Calculated properties

CaAgAuSiTe3Se in P1 by WC -> electron effective mass m* 0.49 m₀